Formula; Symmetry; Case; Functional; non-dissociative NH₃ adsorption energy for structures optimised and evaluated with a machine-learning interatomic potential [eV]
Zn13CrO14; P1; (001) surface; PET-MAD; -0.96
As3 Ca5(101̄2) surface; #193; -; PET-MAD; -0.96